{"formula": "Cd₂Zn₄SSe₅", "sg": "Cm, no. 8", "xc": "HSE06", "theoretical band gap E_g [eV]": 2.0}